Computed values

A sheet of Sb6SeTe8 (space group C2/m) (2 layers) was studied in HSE06+D3, where its ionization potential equals 4.99 eV.
Within LDA, a (010)-oriented Sn6SSe5 surface (space group C2/m) (12.6 Å film) is found to have a calculated energy band gap of 0.60 eV.
elemental manganese (space group Cmcm) was studied in PBEsol, where its DOS within ~0.2 eV of EF equals 1.229 states/eV per atom.
Within HSE06, the (001) surface of Zr3CoBi (space group P21/m) (13.9 Å film) is found to have a DOS within ~0.2 eV of EF of 0.674 states/eV per atom.
A neutral As-site vacancy (V_As) (next to 3 Ni) in Sr2NiCuAs2 (space group P-6m2) (24-atom cell) was studied in r²SCAN+SOC (remark: doubtful), where its DOS within ~0.4 eV of EF equals 0.429 states/eV per atom.
Within LDA, the (11-20) surface of AgInSeTe (space group R3m) (6.7 Å film) (remark: doubtful: it includes the strain energy of another functional's geometry) is found to have a specific surface energy of 0.34 J/m^2.
Substitutional Ni on the Ga site (Ni_Ga) in full-Heusler Co2MnGa (25% Ni) was studied in PBEsol+SOC, where its DOS within ~0.4 eV of EF equals 0.912 states/eV per atom, its total spin moment per cell equals 18.74 μ_B, its maximum site-projected spin moment equals 2.682 μ_B and its largest magnitude of the atomic orbital moment μL equals 0.069 μ_B.
Substitutional Bi on the Te site (Bi_Te) in a sheet of ScTeI (1 in 12) was studied in r²SCAN+rVV10, where its vacuum work function equals 5.41 eV.